| compound | symmetry | system | method | remark | result |
|---|---|---|---|---|---|
| hexagonal TiZn3 | P63/mmc | - | MS0 | - | density of states within about 0.2 eV of the Fermi level 0.461 states/eV per atom |
| (110) orthorhombic MgSb2Sn2 surface | Cmc21 | thickness t = 9.1 Å | PBEsol | doubtful | density of states within about 0.2 eV of the Fermi level 0.391 states/eV per atom |
| (110) cubic CoRuY2 surface | Fm-3m | thickness t = 7.1 Å | r2SCAN | - | density of states within about 0.2 eV of the Fermi level 0.738 states/eV per atom; spin polarisation near the Fermi level -28.24 %; largest spin moment on one atom 1.624 μB |
| C5Hf4V | - | thin film exposing the (001) face, roughly 11 Å in thickness, a {100} face of the cubic parent, outermost carbon substituted with silicon | PBEsol | doubtful | density of states within about 0.2 eV of the Fermi level 0.473 states/eV per atom |
| MoSi2 | Pnma | (001) surface, 4.2 Å film | BLYP | - | density of states within about 0.2 eV of the Fermi level 0.495 states/eV per atom |
| monoclinic CoSi2Ta2 | C2/m | - | optPBE-vdW | - | density of states within about 0.2 eV of the Fermi level 0.493 states/eV per atom |
| (110) tetragonal CN2NbTi2 surface | I4/mmm | thickness t = 8.6 Å | LDA | - | density of states within about 0.2 eV of the Fermi level 0.440 states/eV per atom |
| (0001) trigonal AlCuW surface | P3112 | thickness t = 10.6 Å | r2SCAN | - | density of states within about 0.2 eV of the Fermi level 0.643 states/eV per atom |
| (10-10) hexagonal CdSnYb surface | P-62m | thickness t = 6.5 Å | HSE06 | - | density of states within about 0.2 eV of the Fermi level 0.613 states/eV per atom |
| (110) cubic AlTiZr2 surface | Fm-3m | thickness t = 7.2 Å | LDA | - | density of states within about 0.2 eV of the Fermi level 1.549 states/eV per atom; spin polarisation near the Fermi level 2.32 %; largest spin moment on one atom 1.506 μB |
| (001) tetragonal Ba4Ga surface | I4/m | thickness t = 12.5 Å | r2SCAN | - | density of states within about 0.2 eV of the Fermi level 1.192 states/eV per atom |
| CaCo2SiP | I4mm | (100) surface, 5.7 Å film | LDA | - | density of states within about 0.2 eV of the Fermi level 0.652 states/eV per atom |